Relaxed structures from a DFT study of interstitial H in amorphous In-Si oxide (In:Si = 14:1)

They can include metastable forms and reference structures, such as a clean host or a free molecule. Learned potentials proposed many of the starting structures, and made any amorphous part.

A periodic cell (HIn56O92Si4, charge +1), relaxed in r2SCAN:
153
Lattice="12.5791 0 0 0 12.5791 0 0 0 12.5791" pbc="T T T"
O 2.867 4.857 0.036
Si 2.955 6.489 0.012
In 2.321 10.498 0.03
O 6.268 8.71 0.125
O 0.322 9.837 0.184
O 7.888 6.387 0.264
In 8.519 4.313 0.403
O 11.929 4.675 0.699
In 7.561 0.525 0.814
O 5.384 0.19 0.945
In 0.323 0.703 0.946
In 3.597 1.464 1.024
O 11.083 1.898 1.173
O 1.572 2.412 1.192
O 7.694 2.61 1.23
O 7.36 10.76 1.202
O 3.679 6.988 1.362
O 11.047 7.745 1.355
In 0.161 6.439 1.515
O 4.535 3.397 1.553
In 5.231 10.677 1.614
O 10.602 10.97 1.625
In 6.531 7.329 1.763
O 3.125 10.257 1.928
O 9.43 5.087 2.146
In 12.198 9.597 2.23
In 6.369 3.393 2.606
In 11.251 3.877 2.621
O 1.53 5.208 2.631
O 8.262 8.154 2.642
O 1.025 8.038 2.726
O 5.312 8.762 2.743
In 3.539 5 2.846
O 5.622 5.633 2.808
In 8.896 10.289 2.836
O 8.383 12.562 2.779
In 10.354 0.749 2.85
O 3.007 0.852 2.886
H 8.761 4.811 2.863
O 0.056 0.564 2.975
In 3.143 8.32 2.962
In 9.994 7.229 3.317
O 11.609 5.951 3.396
O 9.82 2.61 3.538
O 0.888 10.845 3.482
In 1.524 2.185 3.565
O 5.24 11.441 3.648
In 3.044 11.572 3.644
O 10.681 9.282 3.746
O 7.679 4.472 3.888
O 6.049 1.894 3.951
O 12.508 3.292 4.22
In 0.863 6.402 4.345
In 6.89 0.013 4.428
O 3.098 3.419 4.436
Si 0.144 11.995 4.425
O 3.039 6.674 4.46
O 3.367 9.723 4.647
O 7.694 10.462 4.611
O 11.09 12.302 4.581
In 5.701 9.549 4.681
In 6.432 5.831 4.848
O 1.382 0.379 5.081
In 8.753 3.2 5.202
O 9.702 7.533 5.49
O 5.617 7.617 5.492
In 4.989 2.446 5.65
O 0.368 8.083 5.628
O 9.946 4.937 5.729
In 11.111 9.225 5.819
O 0.076 10.9 5.842
In 1.769 9.734 5.919
O 8.376 0.235 6.005
O 4.99 4.694 5.988
In 11.686 3.77 6.21
O 0.506 5.38 6.156
O 5.611 0.445 6.299
In 2.323 3.971 6.344
O 7.086 3.029 6.438
Si 9.318 6.264 6.449
In 10.489 0.357 6.496
O 10.198 2.348 6.463
In 3.912 6.832 6.46
O 7.708 5.995 6.561
O 5.972 10.012 6.716
In 8.061 10.676 6.804
O 10.15 10.84 6.914
O 0.786 2.694 7.038
O 3.454 2.276 7.109
In 1.596 0.642 7.192
O 2.742 11.336 7.295
O 2.502 8.393 7.356
In 0.645 7.075 7.525
In 7.334 1.253 7.58
O 2.601 5.611 7.58
In 6.224 4.606 7.785
In 5.002 11.567 7.78
O 12.122 0.255 7.936
O 9.985 6.479 7.922
O 11.66 8.788 7.971
O 8.271 8.911 8.004
O 5.219 6.519 8.143
In 6.261 8.334 8.105
O 11.427 4.122 8.443
O 7.152 11.839 8.403
In 11.63 10.879 8.526
O 6.015 2.542 8.771
In 2.601 9.871 8.915
In 0.389 3.002 9.14
O 4.681 9.672 9.056
O 1.879 1.401 9.216
O 8.776 1.44 9.219
In 9.892 8.309 9.159
In 3.958 2.142 9.257
O 7.75 4.691 9.258
O 4.339 0.045 9.445
In 9.846 4.867 9.383
O 1.165 7.116 9.507
In 2.834 5.726 9.652
O 0.826 10.799 9.685
O 4.259 4.203 9.858
O 10.062 10.847 9.942
O 6.526 7.932 10.179
In 8.33 12.126 10.151
In 7.474 2.753 10.32
O 1.417 4.33 10.334
O 9.326 6.577 10.539
In 0.96 0.165 10.565
In 7.162 6.145 10.769
O 2.565 9.201 10.945
O 11.108 8.557 10.984
In 4.811 8.837 11.015
O 12.444 2.222 11.056
In 0.581 8.399 11.053
O 6.928 10.816 11.165
O 6.936 0.993 11.323
O 9.424 3.479 11.265
O 3.888 6.825 11.282
In 5.174 12.452 11.321
O 4.06 1.888 11.563
In 10.518 1.659 11.72
O 6.637 4.29 11.716
O 11.912 12.415 11.835
In 4.612 3.871 11.934
In 10.686 10.708 12.041
O 9.25 0.02 12.111
O 4.415 10.637 12.139
O 8.907 9.362 12.228
In 0.94 3.782 12.279
O 1.407 6.987 12.448
In 9.761 7.473 12.383
Si 7.391 9.869 12.383
O 2.057 12.564 12.431

A periodic cell (HIn56O92Si4, charge +1), relaxed in HSE06:
153
Lattice="12.5791 0 0 0 12.5791 0 0 0 12.5791" pbc="T T T"
O 2.86 4.854 0.031
Si 2.935 6.484 0.015
In 2.315 10.49 0.034
O 6.266 8.722 0.127
O 0.334 9.81 0.179
O 7.896 6.388 0.252
In 8.489 4.311 0.406
O 11.958 4.661 0.739
In 7.55 0.536 0.814
O 5.385 0.177 0.954
In 0.331 0.707 0.973
In 3.603 1.465 1.05
O 11.087 1.89 1.192
O 1.581 2.402 1.189
O 7.655 2.618 1.23
O 7.364 10.757 1.205
O 11.045 7.717 1.331
O 3.656 6.996 1.355
In 0.169 6.439 1.529
O 4.529 3.4 1.576
In 5.239 10.666 1.609
O 10.583 10.912 1.602
In 6.544 7.345 1.762
O 3.142 10.24 1.914
O 9.424 5.072 2.133
In 12.197 9.589 2.213
In 6.355 3.375 2.627
In 11.258 3.895 2.639
O 1.549 5.24 2.646
O 8.272 8.148 2.645
O 1.021 8.043 2.734
O 5.314 8.764 2.737
H 8.766 4.797 2.846
O 5.622 5.646 2.791
In 8.898 10.287 2.836
O 8.387 12.571 2.775
O 2.991 0.844 2.894
In 10.343 0.782 2.869
In 3.544 5.006 2.872
O 0.047 0.602 2.99
In 3.142 8.311 2.964
In 10.01 7.244 3.302
O 11.614 5.965 3.398
O 0.887 10.891 3.403
O 9.82 2.637 3.526
In 1.527 2.18 3.6
O 5.242 11.431 3.648
In 3.044 11.555 3.608
O 10.69 9.275 3.738
O 7.665 4.458 3.88
O 6.031 1.881 3.97
O 12.522 3.311 4.223
In 6.888 0.007 4.432
In 0.867 6.397 4.358
Si 0.148 11.999 4.392
O 3.082 3.434 4.455
O 3.038 6.682 4.479
O 11.085 12.278 4.547
O 3.35 9.732 4.631
O 7.691 10.461 4.606
In 5.707 9.549 4.677
In 6.439 5.838 4.819
O 1.359 0.386 5.09
In 8.776 3.223 5.197
O 5.609 7.611 5.432
O 9.744 7.522 5.484
O 0.392 8.08 5.642
In 5.007 2.448 5.675
O 9.99 4.924 5.723
In 11.139 9.227 5.804
O 0.095 10.873 5.769
In 1.79 9.739 5.933
O 8.367 0.211 6.012
O 5.035 4.683 5.967
In 11.71 3.75 6.22
O 0.529 5.379 6.178
O 5.62 0.448 6.319
O 10.228 2.318 6.396
O 7.126 3.013 6.433
In 2.336 3.978 6.369
Si 9.354 6.25 6.426
In 10.483 0.33 6.453
O 7.75 5.971 6.506
In 3.949 6.828 6.462
O 5.979 9.999 6.724
In 8.067 10.666 6.811
O 10.153 10.819 6.894
O 3.468 2.295 7.112
O 0.806 2.705 7.067
In 1.564 0.628 7.2
O 2.744 11.346 7.302
O 2.516 8.412 7.372
In 0.687 7.091 7.517
In 7.331 1.248 7.58
O 2.647 5.621 7.595
In 6.304 4.623 7.73
In 5.019 11.568 7.789
O 12.104 0.223 7.87
O 9.994 6.45 7.912
O 11.662 8.805 7.962
O 8.278 8.918 8.046
O 5.311 6.526 8.076
In 6.267 8.367 8.156
O 7.165 11.832 8.401
O 11.379 4.041 8.453
In 11.607 10.884 8.539
O 6.009 2.594 8.752
In 2.598 9.9 8.921
In 9.919 8.259 9.124
O 4.674 9.687 9.075
O 1.862 1.385 9.223
O 8.726 1.458 9.212
In 3.962 2.144 9.241
In 0.373 2.985 9.158
O 7.761 4.701 9.264
O 4.38 0.073 9.442
In 9.845 4.852 9.392
O 1.133 7.107 9.504
In 2.764 5.696 9.685
O 0.827 10.851 9.656
O 4.158 4.166 9.909
O 10.079 10.944 9.967
O 6.474 7.905 10.205
In 8.318 12.156 10.158
In 7.449 2.761 10.316
O 1.319 4.351 10.358
O 9.339 6.567 10.531
In 0.956 0.168 10.601
In 7.176 6.143 10.77
O 11.101 8.568 10.946
O 2.536 9.218 10.933
In 4.781 8.833 11.028
O 12.432 2.203 11.065
In 0.569 8.384 11.061
O 6.932 10.839 11.177
O 6.919 1.006 11.327
O 9.404 3.469 11.289
O 3.836 6.835 11.271
In 5.166 12.459 11.334
O 4.061 1.87 11.6
O 6.611 4.301 11.7
In 10.521 1.672 11.762
In 4.598 3.854 11.948
O 11.921 12.416 11.884
In 10.661 10.739 12.04
O 9.236 0.059 12.118
O 4.409 10.637 12.133
O 8.897 9.365 12.206
In 0.934 3.769 12.3
O 1.385 6.972 12.448
In 9.761 7.492 12.36
Si 7.387 9.879 12.382
O 2.045 12.546 12.448

A periodic cell (HIn56O92Si4, charge +1), relaxed in r2SCAN:
153
Lattice="12.5791 0 0 0 12.5791 0 0 0 12.5791" pbc="T T T"
In 2.305 10.501 0.022
O 6.245 8.745 0.141
O 0.293 9.858 0.191
O 7.78 6.421 0.266
In 8.514 4.352 0.442
O 12.06 4.691 0.595
In 7.559 0.52 0.834
O 5.379 0.195 0.946
In 0.359 0.73 0.902
In 3.615 1.476 1.033
O 11.089 1.912 1.173
O 1.602 2.424 1.165
O 7.367 10.764 1.223
O 3.719 7.005 1.346
O 7.801 2.607 1.384
O 11.08 7.783 1.359
O 4.551 3.403 1.541
In 0.176 6.444 1.497
In 5.228 10.668 1.604
O 10.593 11.022 1.67
In 6.483 7.32 1.77
O 9.643 5.208 1.887
O 3.119 10.264 1.919
In 12.182 9.575 2.249
In 11.232 3.927 2.475
In 6.348 3.453 2.638
O 1.532 5.205 2.637
O 8.242 8.125 2.632
In 10.419 0.574 2.738
H 8.927 2.601 2.691
O 1.042 8.037 2.72
O 5.303 8.768 2.761
O 8.385 12.562 2.792
O 0.073 0.498 2.922
O 2.981 0.858 2.881
In 3.527 4.997 2.861
O 5.579 5.637 2.856
In 8.878 10.227 2.86
In 3.145 8.325 2.957
In 9.932 7.089 3.261
O 9.631 2.538 3.388
O 11.638 5.946 3.397
In 1.474 2.191 3.545
O 0.894 10.798 3.526
O 5.237 11.447 3.639
In 3.045 11.576 3.637
O 10.655 9.232 3.735
O 7.632 4.484 3.939
O 6.06 1.906 3.963
O 12.344 3.2 4.104
In 0.864 6.425 4.339
In 6.89 0.01 4.431
O 3.05 3.409 4.426
Si 0.144 11.967 4.436
O 3.033 6.692 4.466
O 7.679 10.456 4.621
O 11.095 12.301 4.561
In 5.685 9.556 4.695
O 3.365 9.729 4.652
In 6.406 5.823 4.91
O 1.358 0.388 5.065
In 8.685 3.264 5.232
O 9.67 7.506 5.481
O 5.609 7.626 5.533
O 0.355 8.081 5.636
In 4.993 2.434 5.666
O 9.916 4.936 5.766
In 11.072 9.178 5.807
In 1.749 9.736 5.908
O 0.056 10.904 5.866
O 8.354 0.215 6.033
O 4.938 4.68 6.037
O 0.497 5.362 6.127
In 11.679 3.774 6.153
O 5.599 0.431 6.304
O 10.208 2.324 6.262
In 2.342 3.977 6.349
In 10.464 0.339 6.472
O 7.047 3.028 6.501
Si 9.285 6.27 6.479
In 3.876 6.869 6.464
O 7.678 6.003 6.621
O 5.966 10.012 6.728
In 8.046 10.664 6.825
O 10.135 10.817 6.891
O 0.776 2.692 6.984
O 3.456 2.286 7.123
In 1.567 0.631 7.173
O 2.73 11.344 7.282
O 2.472 8.408 7.365
In 0.629 7.068 7.531
In 7.311 1.232 7.604
O 2.561 5.637 7.563
In 4.99 11.562 7.792
O 12.08 0.266 7.918
In 6.111 4.578 7.879
O 9.973 6.476 7.949
O 11.64 8.769 7.973
O 8.269 8.898 8.017
In 6.258 8.311 8.097
O 5.143 6.536 8.173
O 11.365 4.055 8.416
O 7.139 11.826 8.434
In 11.611 10.869 8.496
O 6.005 2.477 8.824
In 2.59 9.892 8.914
O 4.669 9.671 9.049
In 0.375 2.994 9.094
O 1.858 1.386 9.181
O 8.786 1.422 9.221
In 9.881 8.301 9.198
In 3.932 2.135 9.269
O 7.714 4.685 9.274
In 9.825 4.857 9.399
O 4.308 0.029 9.461
O 1.148 7.072 9.52
In 2.893 5.753 9.618
O 0.802 10.807 9.657
O 4.356 4.239 9.803
O 10.066 10.828 9.95
O 1.545 4.247 10.243
O 6.531 7.932 10.175
In 8.344 12.116 10.169
In 7.492 2.742 10.335
In 0.941 0.16 10.54
O 9.316 6.547 10.587
In 7.146 6.141 10.787
O 2.541 9.213 10.936
O 12.453 2.224 11.029
In 0.568 8.383 11.048
O 11.096 8.529 11.01
In 4.825 8.862 11.007
O 6.948 10.817 11.187
O 9.408 3.468 11.274
O 3.912 6.855 11.261
In 5.177 12.459 11.321
O 6.94 1.002 11.365
O 4.046 1.913 11.551
In 10.521 1.67 11.708
O 6.663 4.252 11.757
O 11.903 12.423 11.832
In 4.636 3.879 11.912
O 9.259 0.025 12.13
O 4.403 10.65 12.13
In 10.706 10.683 12.053
In 1.025 3.773 12.2
O 8.919 9.341 12.273
Si 7.405 9.868 12.406
O 2.066 12.567 12.388
O 1.444 7.023 12.455
In 9.735 7.41 12.458
O 2.906 4.882 12.573
Si 2.987 6.517 12.576

A periodic cell (HIn56O92Si4, charge +1), relaxed in HSE06:
153
Lattice="12.5791 0 0 0 12.5791 0 0 0 12.5791" pbc="T T T"
In 2.294 10.497 0.033
O 6.259 8.749 0.138
O 0.282 9.847 0.183
O 7.83 6.432 0.255
In 8.511 4.364 0.467
O 12.059 4.683 0.641
In 7.546 0.533 0.839
In 0.37 0.738 0.933
O 5.379 0.184 0.96
In 3.616 1.477 1.054
O 11.094 1.91 1.197
O 1.606 2.42 1.159
O 7.365 10.758 1.235
O 3.69 7.023 1.332
O 11.071 7.757 1.323
O 7.775 2.617 1.38
In 0.181 6.444 1.511
O 4.537 3.402 1.564
In 5.233 10.664 1.607
O 10.575 11.014 1.673
In 6.505 7.338 1.763
O 3.132 10.252 1.907
O 9.617 5.165 1.955
In 12.176 9.569 2.234
In 11.234 3.931 2.504
In 6.329 3.412 2.65
O 1.558 5.242 2.641
O 8.245 8.121 2.648
In 10.405 0.565 2.733
H 8.932 2.606 2.688
O 1.039 8.046 2.721
O 5.303 8.772 2.75
O 5.589 5.649 2.817
O 8.371 12.566 2.792
O 0.061 0.537 2.941
O 2.956 0.845 2.88
In 3.535 5.003 2.886
In 8.874 10.219 2.87
In 3.144 8.318 2.955
In 9.945 7.084 3.226
O 9.628 2.521 3.381
O 11.657 5.967 3.39
O 0.892 10.839 3.446
In 1.479 2.184 3.58
O 5.234 11.435 3.648
In 3.043 11.561 3.607
O 10.659 9.219 3.716
O 7.591 4.43 3.944
O 6.017 1.875 3.974
O 12.37 3.229 4.111
In 0.875 6.417 4.347
In 6.885 0.002 4.441
O 3.026 3.429 4.44
Si 0.148 11.968 4.402
O 3.038 6.696 4.48
O 11.09 12.264 4.53
O 3.349 9.736 4.635
O 7.673 10.454 4.625
In 5.687 9.553 4.692
In 6.414 5.831 4.856
O 1.338 0.387 5.077
In 8.715 3.264 5.217
O 9.713 7.487 5.464
O 5.605 7.614 5.46
O 0.383 8.075 5.643
In 5.018 2.433 5.695
O 9.967 4.913 5.726
In 11.102 9.178 5.782
O 0.075 10.87 5.794
In 1.773 9.737 5.921
O 8.347 0.194 6.046
O 4.991 4.668 6
O 0.524 5.359 6.147
O 10.239 2.295 6.204
In 11.705 3.751 6.163
O 5.611 0.43 6.334
In 10.458 0.311 6.424
In 2.354 3.979 6.372
Si 9.329 6.24 6.435
O 7.096 2.998 6.487
O 7.728 5.952 6.546
In 3.925 6.853 6.466
O 5.969 9.993 6.741
In 8.051 10.654 6.834
O 10.138 10.793 6.87
O 0.795 2.698 7.014
O 3.475 2.307 7.125
In 1.534 0.612 7.186
O 2.731 11.347 7.297
O 2.5 8.419 7.37
In 0.677 7.08 7.515
In 7.309 1.227 7.617
O 2.614 5.641 7.581
In 6.242 4.606 7.782
In 5.005 11.56 7.805
O 12.061 0.23 7.853
O 9.987 6.429 7.919
O 11.641 8.783 7.954
O 5.263 6.527 8.097
O 8.274 8.899 8.055
In 6.261 8.349 8.158
O 11.318 3.975 8.42
O 7.156 11.817 8.437
In 11.582 10.871 8.512
O 6.005 2.557 8.801
In 2.581 9.903 8.919
In 0.354 2.976 9.113
In 9.914 8.231 9.135
O 4.658 9.683 9.077
O 1.845 1.378 9.192
O 8.731 1.45 9.231
In 3.946 2.144 9.255
O 7.73 4.698 9.285
In 9.826 4.832 9.403
O 4.363 0.066 9.456
O 1.131 7.096 9.504
O 0.8 10.855 9.627
In 2.803 5.716 9.66
O 4.221 4.197 9.881
O 10.092 10.947 9.986
O 6.479 7.905 10.208
In 8.334 12.152 10.183
In 7.46 2.76 10.348
O 1.391 4.306 10.275
In 0.936 0.164 10.573
O 9.332 6.543 10.556
In 7.165 6.139 10.792
O 11.088 8.543 10.947
O 2.506 9.238 10.934
O 12.436 2.209 11.038
In 4.794 8.855 11.03
In 0.553 8.38 11.055
O 3.85 6.869 11.248
O 6.956 10.845 11.203
O 9.388 3.471 11.303
In 5.166 12.468 11.339
O 6.921 1.017 11.374
O 4.054 1.89 11.59
In 10.522 1.695 11.755
O 6.637 4.279 11.759
In 4.616 3.865 11.935
O 11.915 12.438 11.884
O 9.247 0.072 12.149
O 4.4 10.648 12.131
In 10.684 10.741 12.063
In 0.999 3.77 12.228
O 8.924 9.372 12.267
O 1.412 7.011 12.448
In 9.752 7.458 12.394
Si 7.406 9.884 12.41
O 2.052 12.55 12.404
O 2.887 4.884 12.571
Si 2.958 6.516 12.576

A periodic cell (HIn56O92Si4, charge +1), relaxed in r2SCAN:
153
Lattice="12.5791 0 0 0 12.5791 0 0 0 12.5791" pbc="T T T"
Si 2.966 6.517 0.004
In 2.301 10.476 0.041
O 2.872 4.887 0.057
O 6.29 8.716 0.165
O 0.273 9.822 0.172
O 7.865 6.409 0.254
In 8.48 4.324 0.395
O 11.941 4.719 0.677
In 7.548 0.568 0.813
In 0.317 0.716 0.939
O 5.409 0.154 0.961
In 3.592 1.429 1.033
O 11.101 1.943 1.145
O 1.573 2.416 1.194
O 7.651 2.631 1.232
O 3.727 7.065 1.314
O 7.419 10.692 1.336
O 10.941 7.743 1.396
O 4.502 3.344 1.548
In 0.135 6.481 1.511
In 5.237 10.652 1.627
O 10.653 11.072 1.643
In 6.392 7.238 1.731
O 3.12 10.254 1.926
O 9.445 5.047 2.109
In 12.152 9.589 2.229
In 6.325 3.395 2.628
In 11.287 3.918 2.605
O 1.518 5.245 2.613
O 0.993 8.057 2.719
O 8.382 0.095 2.805
In 10.386 0.831 2.83
H 8.768 4.769 2.825
O 5.542 5.549 2.794
O 5.291 8.755 2.752
O 2.993 0.834 2.891
In 3.508 4.963 2.892
In 8.99 10.572 2.928
O 0.043 0.604 2.978
In 3.122 8.316 2.961
In 9.889 7.163 3.344
O 7.83 7.377 3.266
O 11.59 5.978 3.39
O 0.855 10.865 3.414
O 9.882 2.659 3.543
In 1.523 2.173 3.572
In 3.033 11.558 3.645
O 10.545 9.263 3.699
O 5.232 11.431 3.664
O 7.688 4.419 3.855
O 5.989 1.884 3.956
O 12.545 3.335 4.222
In 0.842 6.39 4.35
O 3.021 6.674 4.449
Si 0.124 11.986 4.391
In 6.835 0.034 4.471
O 3.08 3.418 4.452
O 11.051 12.257 4.53
O 3.344 9.721 4.639
O 7.704 10.475 4.595
In 6.665 6.059 4.669
In 5.712 9.539 4.676
O 1.353 0.364 5.076
In 8.764 3.209 5.179
O 9.802 7.526 5.537
O 5.638 7.65 5.554
O 0.366 8.082 5.613
In 5.008 2.511 5.671
O 9.975 4.928 5.724
In 11.115 9.221 5.802
O 0.062 10.872 5.782
O 5.098 4.756 5.888
In 1.772 9.721 5.935
O 8.362 0.202 6.022
In 11.685 3.743 6.213
O 0.499 5.375 6.175
O 5.606 0.47 6.327
O 10.198 2.314 6.424
O 7.126 3.003 6.433
In 2.284 3.953 6.35
In 3.987 6.71 6.41
In 10.488 0.327 6.468
O 7.77 6.019 6.532
Si 9.384 6.256 6.467
O 5.986 10.046 6.71
In 8.062 10.674 6.829
O 10.152 10.821 6.91
O 0.773 2.667 7.045
O 3.458 2.299 7.108
In 1.583 0.623 7.191
O 2.732 11.332 7.295
O 2.504 8.383 7.362
In 0.671 7.083 7.518
In 7.342 1.246 7.6
O 2.63 5.59 7.57
In 6.336 4.657 7.661
In 5 11.575 7.787
O 12.115 0.22 7.905
O 10.041 6.44 7.945
O 11.673 8.79 7.971
O 8.269 8.888 7.995
In 6.241 8.332 8.082
O 5.253 6.486 8.161
O 11.397 4.045 8.443
O 7.156 11.833 8.442
In 11.617 10.868 8.545
O 6.015 2.556 8.746
In 2.6 9.854 8.914
In 9.898 8.275 9.132
O 4.685 9.678 9.055
O 1.88 1.393 9.211
O 8.782 1.448 9.243
In 3.971 2.143 9.246
In 0.403 3.002 9.154
O 7.755 4.691 9.237
In 9.851 4.829 9.407
O 4.338 0.043 9.451
O 1.182 7.109 9.501
In 2.853 5.718 9.645
O 0.824 10.796 9.69
O 4.214 4.163 9.917
O 10.058 10.853 9.971
O 6.535 7.959 10.178
In 8.329 12.139 10.185
In 7.444 2.768 10.305
O 1.388 4.365 10.338
O 9.301 6.559 10.518
In 0.976 0.16 10.571
In 7.13 6.145 10.736
In 0.581 8.392 11.03
O 11.105 8.52 10.956
In 4.828 8.849 11.022
O 2.561 9.206 10.95
O 12.46 2.226 11.069
O 6.922 1.007 11.321
O 9.409 3.488 11.265
O 3.89 6.837 11.26
O 6.977 10.84 11.282
In 5.169 12.447 11.332
O 4.055 1.847 11.58
In 10.517 1.677 11.703
O 6.616 4.303 11.701
O 11.909 12.428 11.824
In 4.595 3.841 11.967
O 9.248 0.044 12.144
O 4.414 10.629 12.147
In 10.703 10.717 12.052
In 0.954 3.802 12.288
In 9.775 7.436 12.335
O 8.955 9.353 12.327
O 2.046 12.542 12.447
O 1.414 7.02 12.461
Si 7.438 9.863 12.475

A periodic cell (HIn56O92Si4, charge +1), relaxed in HSE06:
153
Lattice="12.5791 0 0 0 12.5791 0 0 0 12.5791" pbc="T T T"
Si 2.95 6.516 0.003
In 2.283 10.467 0.044
O 2.875 4.888 0.05
O 7.867 6.404 0.239
O 6.293 8.726 0.166
O 0.266 9.801 0.163
In 8.452 4.319 0.391
O 11.98 4.705 0.713
In 7.535 0.583 0.811
O 5.409 0.138 0.967
In 0.33 0.719 0.974
In 3.599 1.433 1.059
O 11.111 1.942 1.17
O 1.584 2.407 1.192
O 7.613 2.64 1.23
O 3.713 7.088 1.295
O 7.423 10.68 1.347
O 10.94 7.717 1.374
In 0.144 6.48 1.527
O 4.499 3.344 1.567
In 5.242 10.639 1.62
O 10.637 11.035 1.633
In 6.4 7.25 1.726
O 3.13 10.235 1.91
O 9.45 5.023 2.082
In 12.149 9.585 2.217
In 6.314 3.387 2.648
In 11.296 3.925 2.615
O 1.546 5.282 2.629
O 0.988 8.066 2.725
O 5.292 8.758 2.744
O 8.384 0.101 2.8
In 10.375 0.855 2.845
H 8.789 4.752 2.796
O 5.543 5.557 2.776
O 2.972 0.823 2.898
In 3.517 4.963 2.924
In 8.993 10.586 2.935
O 0.03 0.636 2.998
In 3.12 8.304 2.96
O 7.86 7.358 3.231
In 9.911 7.177 3.327
O 0.85 10.908 3.345
O 11.597 5.985 3.39
O 9.883 2.679 3.534
In 1.527 2.164 3.615
In 3.027 11.536 3.609
O 10.544 9.261 3.691
O 5.227 11.421 3.664
O 7.686 4.405 3.847
O 5.976 1.879 3.976
O 12.559 3.35 4.221
In 0.846 6.383 4.365
Si 0.122 11.99 4.363
In 6.825 0.03 4.477
O 3.066 3.433 4.473
O 3.024 6.677 4.464
O 11.041 12.235 4.499
In 6.706 6.067 4.63
O 3.319 9.725 4.625
O 7.696 10.479 4.592
In 5.712 9.542 4.672
O 1.323 0.371 5.087
In 8.787 3.227 5.176
O 9.838 7.515 5.53
O 5.639 7.636 5.467
O 0.381 8.073 5.625
In 5.028 2.513 5.697
O 10.02 4.914 5.718
O 0.074 10.846 5.716
In 11.136 9.22 5.791
O 5.143 4.741 5.872
O 8.35 0.184 6.027
In 1.784 9.727 5.952
In 11.71 3.724 6.219
O 0.527 5.371 6.197
O 5.615 0.469 6.342
In 10.474 0.303 6.427
O 10.229 2.289 6.365
O 7.162 2.991 6.43
In 2.295 3.963 6.38
Si 9.422 6.241 6.446
In 4.062 6.652 6.38
O 7.814 5.997 6.48
O 5.987 10.026 6.719
In 8.062 10.663 6.837
O 10.148 10.802 6.889
O 3.482 2.337 7.115
O 0.793 2.674 7.068
In 1.538 0.603 7.203
O 2.74 11.362 7.295
O 2.453 8.446 7.427
In 0.709 7.105 7.517
In 7.338 1.24 7.6
In 6.405 4.665 7.623
O 2.681 5.617 7.575
O 12.085 0.193 7.841
In 5.016 11.578 7.794
O 10.049 6.413 7.936
O 11.667 8.813 7.967
O 8.271 8.896 8.041
O 5.349 6.497 8.089
In 6.243 8.368 8.139
O 7.167 11.824 8.44
O 11.363 3.983 8.454
In 11.59 10.878 8.559
O 6.013 2.587 8.73
In 2.591 9.926 8.931
In 9.923 8.228 9.1
O 4.674 9.7 9.079
O 1.863 1.38 9.214
O 8.735 1.457 9.234
In 3.975 2.146 9.231
In 0.386 2.986 9.168
O 7.767 4.694 9.24
O 4.372 0.068 9.45
In 9.851 4.812 9.415
O 1.115 7.048 9.512
In 2.789 5.686 9.668
O 0.819 10.877 9.663
O 4.146 4.139 9.946
O 10.079 10.947 10.004
O 6.478 7.928 10.205
In 8.319 12.164 10.194
In 7.425 2.769 10.298
O 1.34 4.346 10.359
O 9.312 6.545 10.514
In 0.969 0.182 10.614
In 7.146 6.139 10.734
O 11.095 8.518 10.919
O 2.513 9.225 10.937
In 0.566 8.359 11.033
In 4.793 8.845 11.033
O 12.445 2.211 11.072
O 3.833 6.851 11.239
O 6.904 1.017 11.323
O 9.394 3.477 11.282
O 6.983 10.864 11.3
In 5.16 12.451 11.343
O 4.054 1.835 11.614
O 6.594 4.306 11.682
In 10.524 1.691 11.751
O 11.919 12.439 11.884
In 4.585 3.826 11.975
O 4.402 10.624 12.139
In 10.691 10.749 12.06
O 9.233 0.087 12.155
In 0.959 3.788 12.306
In 9.769 7.456 12.316
O 8.952 9.362 12.309
O 1.395 7.005 12.465
Si 7.439 9.873 12.479
O 2.037 12.526 12.468
